Compound; Space group; Theory; Result; measured
Ge3 Ta5; I4/mcm, No. 140; r2SCAN meta-GGA; "theoretical density 14.12 g/cm³; decomposition energy (negative if stable) -52 meV atom⁻¹; cohesive energy per atom 6.85 eV/atom; DOS(E_F) 0.38 per eV per atom"; -
SnGeO4; Cmmm; r2SCAN meta-GGA; "theoretical density 6.60 g/cm³; decomposition energy (negative if stable) 49 meV atom⁻¹; cohesive energy per atom 4.84 eV/atom"; -
Al1 Gd3 O1; Pm-3m, No. 221; r2SCAN meta-GGA; "theoretical density 7.82 g/cm³; decomposition energy (negative if stable) 20 meV atom⁻¹; cohesive energy per atom 5.13 eV/atom; DOS(E_F) 0.36 per eV per atom"; -
Ba8 Pt5; Amm2, No. 38; r2SCAN meta-GGA; "theoretical density 7.56 g/cm³; decomposition energy (negative if stable) 47 meV atom⁻¹; cohesive energy per atom 4.17 eV/atom; DOS(E_F) 0.45 per eV per atom"; -
As1 Mn1 Ni1; Pnma, No. 62; r2SCAN meta-GGA; "theoretical density 7.53 g/cm³; decomposition energy (negative if stable) 17 meV atom⁻¹; cohesive energy per atom 3.98 eV/atom; DOS(E_F) 0.24 per eV per atom"; -
N3 Sc1 Ti2; P-3m1, No. 164; r2SCAN meta-GGA; "theoretical density 5.02 g/cm³; decomposition energy (negative if stable) 0 meV atom⁻¹; DOS(E_F) 0.33 per eV per atom"; -
Ge1 Os1; P213, No. 198; r2SCAN meta-GGA; "theoretical density 14.79 g/cm³; decomposition energy (negative if stable) 172 meV atom⁻¹; cohesive energy per atom 5.83 eV/atom"; -
trigonal Bi2Ge2Te5; -; rev-vdW-DF2; "theoretical density 7.08 g/cm³; decomposition energy (negative if stable) 9 meV atom⁻¹"; density 7.28 g/cm³ (trigonal, 87 K, from X-ray cell)